DFT results

crystal  space group  system  functional  ionization potential (IP) [eV]
tungsten ditelluride  P6̄m2  2D sheet, N = 3 layers  HISS+SOC  4.65
CuGePS  R3m  (112̄0) slab, 7.5-Å-thick slab  r²SCAN  5.25